Simulation summary

crystal  case  functional  remark  r(C–Zr) for the newly formed bond, product [angstrom]
β-ZrF$_4$(100) plus one ZrF$_4$ formula unit  ligand transfer F* + Zn(C2H5)2 → C2H5* + ZnF(C2H5), which hands C2H5 to the added Zr atom (originally bonded to 6 F), 1.54 nm² slab cell  r2SCAN+rVV10  the product has a lower form  2.25